formula	space group	case	theory	remark	result
AlSb	-	Au_{Al} center	HSE	may be too deep	photoluminescence linewidth at 300 K for recombination of a conduction-band electron with the defect in charge state -1 0.21 eV
GaN	P63mc	primary knock-on gallium atom, wurtzite, coordinated by 4 N, 192-atom supercell at 0 K, recoil direction about 3° from [10-10] and 59° from the direction to a bonded neighbor, impact parameter 0.6 Å with the N atom 3.7 Å ahead	r2SCAN molecular dynamics	not checked against measurements; from the kinematics of one head-on collision with a free atom	lowest Xe ion impact energy that can deliver the threshold recoil for any residual damage 54.2 eV; knock-on threshold Eth (incident electron energy, any stable defect) 851 keV
β-Si3N4	-	(Hf_{Si} + V_{N}) complex, N sublattice position coordinated by 3 Si atoms, mean separation 1.73 Å, total spin magnetization 1 μB (charge state +2), 0 μB (charge state +1)	HSE	one charge is never the lowest (negative U); from an extrapolated curve; such values missed their lab check	reorganization energy in charge state +2, from the optimized geometry of charge state +1 1.17 eV
unbroken Ge-O bond near the Al2O3-on-Ge(001) interface	-	0.1 Å into the amorphous Al2O3 from interface 1, the upper (001) face of Ge against Al2O3, total charge 0, reaction: Ge-O + H2 → Ge-H + H-O	r²SCAN	one path at one site in one model; not checked against measurements	Ea (forward) 0.75 eV; activation energy for the reverse reaction, Ea,r 0.57 eV; ΔE_rxn 0.19 eV
oxygen vacancy in amorphous indium–silicon–zinc oxide (In:Si:Zn atomic ratio 3:1:2)	-	EF = E_CBM, μ = ½E(O2)	DD-PBE0	a learned potential made the glass; not checked against measurements	formation energy spread (1σ) over sites at charge +2 0.64 eV
HfO2(-111) (monoclinic, clean surface)	-	band of the Hf-O stretch of O bonded to three Hf and Mo (mixed with the Mo-O stretch of O bonded to three Hf and Mo; one mode per cell) at the reacting site after the step MoCl5 → MoCl4* + Cl*, cell area 1.3 nm²	rev-vdW-DF2	the product may have lower forms	average length of the bonds undergoing the stretching vibration 2.130 Å
α-Al2O3	R-3c	(Y_{Al} + Zn_{Al}) complex, charge 0, spin 1/2, about C1 symmetry, nucleus: Al with 6 O at 1.82 to 1.98 Å, 1.98 Å from the atom with the most spin	DD-PBE0 on HSE06 geometries	the isotropic part lacks core polarization	isotropic hyperfine parameter a for ²⁷Al -13.7 MHz; b(²⁷Al) = (A∥ − A_iso)/2 0.71 MHz
an extra S atom in amorphous Ta4N5	-	mean over cells	r²SCAN	not checked against measurements; leaves out a cell with no converged saddle; a learned potential made the glass	zero-point correction to the activation energy of permeation (from triplet S2 gas) 0.03 eV
AlN	-	Ir_{Al} center, net charge 0, S = 1 spin state, roughly trigonal (C_3v)	r2SCAN on HSE06 geometries	-	spin population summed over all Al atoms 0.15 electrons; spin population summed over all Ir atoms 1.19 electrons; spin population summed over all N atoms 0.67 electrons
TiB2	P6/mmm	Cl migration by the interstitial mechanism, in the fastest direction, within the (001) plane, under 1 bar each of HCl and H2, as if the solution stayed dilute and no compound formed	r2SCAN + harmonic transition-state theory	not checked against measurements; one hop wasn't confirmed by a DFT saddle, so a barrier may be higher	common logarithm of the permeability coefficient in atoms per metre per second at 100 °C -174.8; common logarithm of the permeability coefficient in atoms per metre per second at 400 °C -89.3; common logarithm of the permeability coefficient in atoms per metre per second at 800 °C -49.7
dissociation of adsorbed SiH2CH3 into adsorbed CH3 and SiH2 on Si-terminated ZrSi2(021) (lattice parameters c < a < b)	-	-	rev-vdW-DF2	not checked against measurements	ΔE of reaction with adsorbates at infinite separation -0.21 eV
TiSi2	Fddd	Mg hopping between interstitial positions, lattice parameters a < b < c	r²SCAN	not checked against measurements	activation energy for migration in the [101] direction 0.67 eV; migration barrier in all three dimensions 1.09 eV; relative energy of the true interstitial configuration, referenced to the most stable configuration with the atom on a host site 0.52 eV
amorphous In-Ga-Zn oxide (In:Ga:Zn = 2:1:2)	-	O atom (bonded to 1 Ga and 3 Zn; 2.77 Å from the defect) at an O vacancy holding one H (charge -1; as H on metal; the missing O was bonded to 1 In, 1 Ga and 1 Zn; nearest metals Ga at 1.8 Å, Zn at 1.9 Å, Zn at 2.5 Å, In at 2.7 Å and Ga at 3.6 Å)	r²SCAN	such values missed their lab check; a learned potential made the glass; it may ionize in a larger cell; metals trap two of the electrons, and in HSE06 such forms are almost never as stable as charge +1	electric quadrupole coupling constant C_Q of the O-17 nucleus -3.65 MHz; asymmetry parameter of the nuclear quadrupole interaction 0.81
gas-phase dissociative electron attachment e⁻ + TaCl4(SMe) → TaCl4 + SMe⁻	-	-	CCSD(T)//ωB97X-D3(BJ)	not checked against measurements	minimum energy thermochemically required for the reaction at 0 K 0.99 eV
a-SiO2 surface at a coverage of 4.1 OH/nm²	-	band of the bend of CH bonded to two C and Ru (mixed with the C-C stretch of CH bonded to two C and Ru; the 2nd highest in wavenumber of 3 such; 3 modes per cell) at the reacting site before the step O-H* + O-Ru(EtCp)* → (O)2Ru* + EtCpH (earlier: Ru(EtCp)(dmpd) binds at O-H and loses dmpd as Hdmpd; dmpd = 2,4-dimethylpentadienyl), cell area 1.5 nm²	rev-vdW-DF2	not checked against measurements; one small patch, and a learned potential made the glass	integrated IR absorption intensity per cell, polarised along the surface normal 27 km/mol
ZrSiO4	I41/amd	N_{O} center, charge +2, spin 1/2, about C1 symmetry, nucleus: O with 1 Si at 1.60 Å and 2 Zr at 2.16 to 2.32 Å, 2.8 Å from the atom with the most spin	r2SCAN on HSE06 geometries	a lower, rearranged state exists	¹⁷O NQCC -2.51 MHz; Voronoi spin population of the atom 0.030 electrons
GaN with dual cation substitution by Mg (16.7%) and Zr (16.7%) in the layered-hexagonal (h-BN-type) phase, layers held planar	-	Ga32Mg8Zr8N48 SQS supercell, one configuration, coherent with wurtzite (0001) at +2% biaxial strain	HSE06 on r2SCAN+rVV10 geometries	not checked against measurements	ΔE vs. wurtzite film 245.9 meV per formula unit
HfN	Fm-3m	V_N–Cl complex, Cl coordinated by 6 Hf and 12 N	r2SCAN+rVV10 on rescaled r2SCAN geometries	not checked against measurements; the small cell strains the interstitial, raising its energy	interstitial Cl–vacancy binding energy without zero-point correction (positive = attractive) 5.38 eV; energy released when the vacancy captures an interstitial Cl atom (positive if exothermic, with r²SCAN zero-point correction) 5.38 eV
Si0.5Ge0.5(100)-(2×1), with one H on each dimer atom, after adsorbing 3.3 HCl per nm²	-	1.23 nm² surface cell	rev-vdW-DF2//r2SCAN+rVV10	a rebuilt layer, which a real surface needn't reach; one random arrangement of the alloy; r2SCAN+rVV10 missed its lab check on level shifts	E_vac(modified) − E_vac(unmodified), each relative to the potential deep in the slab 0.42 eV
AlN with dual cation substitution by Mg (16.7%) and Si (16.7%) in the layered-hexagonal (h-BN-type) phase, layers held planar	-	Al32Mg8Si8N48 SQS supercell, one configuration, coherent with wurtzite (0001) at +2% biaxial strain	HSE06 on r2SCAN+rVV10 geometries	this method missed its lab check	theoretical energy band gap (counting any defect levels) 4.24 eV
the reaction O3* → O2* + O* on Rh(211) precovered with 1.7 (MeCp) per nm²	-	1.78 nm² cell	harmonic transition-state theory on optB88-vdW//rev-vdW-DF2	the same calculation in rev-vdW-DF2 missed its lab check on clean surfaces' barriers; the layer rearranges into a lower form than its reference; it may split as it lands; the layer has a lower arrangement that the search missed; no saddle was found on the path	log10 of the site-normalized backward rate constant in s⁻¹ at unit coverages, 300 °C -10.1
a-InGaZnO (In:Ga:Zn = 2:1:3)	-	Zn atom (bonded to 4 O; 3.52 Å from the defect) at interstitial H (charge -1; as H on metal; nearest metals Zn at 1.6 Å, In at 1.9 Å, In at 3.1 Å, In at 3.3 Å and Zn at 3.5 Å)	r²SCAN	not checked against measurements; a learned potential made the glass; usually not the lowest form at this charge; without the cell's charged background, about 0.2 eV higher per unit of positive charge; with the core hole its sign may differ	initial-state chemical shift of the Zn 1s binding energy from its mean in the defect-free film -0.14 eV; initial-state zinc 1s core-electron binding energy minus that of the same atom without the defect 0.09 eV
gaseous Ru(C2H4)(CO)	-	name: carbonyl(ethylene)ruthenium	G0W0@ωB97X-D3(BJ)//ωB97X-D3(BJ)	not checked against measurements; a ground state's spin is unsure	vertical ionization energy from occupied level 13 (counted from the HOMO, degenerate levels as one) 23.6 eV; vertical ionization energy from occupied level 14 (counted from the HOMO, degenerate levels as one) 33.5 eV
Sb atom inserted into amorphous Si3N4	-	mean of per-cell minimum-energy sites	r2SCAN+rVV10 on r2SCAN geometries	not checked against measurements; a learned potential made the glass; the guest binds to a flaw of the glass in some cells; charge or spin leaves the guest in some cells	(0/-) level relative to the valence band maximum 1.81 eV
3C-SiC	-	(B_{C} + H_{i}) complex, 3C polytype, charge +1, spin 1/2, about C2v symmetry, nucleus: Si with 4 C at 1.88 to 1.90 Å, 4.78 Å from the atom with the most spin, mean of 2 alike	HSE	probably depends on the cell's size; the isotropic part lacks core polarization	smallest-magnitude principal value of the ²⁹Si hyperfine tensor -0.13 MHz; middle principal silicon-29 HFC value by magnitude 7.01 MHz; largest-magnitude principal value of the ²⁹Si hyperfine tensor 7.40 MHz
GaAs	-	Co_{i} center, charge +1, spin 1, about Td symmetry, nucleus: Ga with 4 As at 2.45 to 2.47 Å, 4.71 Å from the atom with the most spin, mean of 12 alike	DD-PBE0 on HSE06 geometries	-	Voronoi spin population of the atom 0.006 electrons
wurtzite AlN with oxygen substituted on 6.25% of anion sites and a compensating cation-vacancy concentration of 2.08% of cation sites	-	(0001) film at -1% biaxial strain, Al47N45O3 cell, uniform polarization reversal through the layered hexagonal structure	r2SCAN+rVV10	not checked against measurements	polarization reversal barrier 482.8 meV per formula unit; ΔE(reversed − initial), same dopant site occupancy 0.0 meV per formula unit
the reaction Pt(CH2CHCH2)2* → Pt(CH2CHCH2)* + CH2CHCH2* on Si-terminated PtSi(011) (axes b < a < c) precovered with 15.8 Si per nm²	-	1.58 nm² cell	rev-vdW-DF2	this method missed its lab check on clean surfaces' barriers; the barrier may be far too high, as the path may not begin at the reactant's lowest pose; the surface itself rearranges; the search may have missed a lower arrangement of the layer	transition-state energy relative to the gas-phase reactant -2.27 eV
an O vacancy with added F near the interface of amorphous HfO2 on amorphous Al2O3	-	1.9 Å into the amorphous Al2O3 from interface 1	r²SCAN	one site in one model; a lower structure may be missing; not checked against measurements	energy released on binding a free F atom, with the Fermi level at the valence-band maximum of amorphous HfO2 3.96 eV; binding energy with respect to atomic F (positive = exothermic binding) at EF = EV + Eg/2 of amorphous HfO2 6.18 eV
Mg substituting for Al at the (211) twin boundary in θ-CuAl2	-	one solute atom per 0.74 nm²	RPBE	not checked against measurements	Rice-Wang ΔW_sep per solute, most favorable free-surface site on either side of the fracture (< 0 embrittling) -0.07 eV
amorphous In2O3	-	H atom (of a hydroxyl; nearest O at 0.974 and 2.05 Å; its O has In at 2.19 Å (which has 5 O), In at 2.31 Å (6 O), In at 2.47 Å (5 O)) at interstitial H (charge +1; as a hydroxyl; nearest metals In at 2.6 Å, In at 2.7 Å, In at 3.1 Å, In at 3.3 Å and In at 3.4 Å)	HSE06 on r2SCAN geometries	such values missed their lab check, which had only other elements; a learned potential made the glass; includes a lasting rearrangement of the glass	²H C_Q 0.276 MHz; asymmetry parameter of the nuclear quadrupole interaction 0.06
amorphous GaF3 (a-GaF3)	-	ligand transfer F* + Sn(acac)2 → acac* + SnF(acac), which hands acac to a top Ga atom (originally bonded to 5 F), 1.39 nm² surface cell	ωB97M-V//r2SCAN+rVV10	not checked against measurements; one site of one small amorphous model	E_ads before reaction (negative = bound) -1.69 eV; ΔEr from isolated reactants to desorbed products -1.17 eV; energy of the adsorbed product state with respect to the separated reactants -2.22 eV; desorption energy of the volatile product 1.05 eV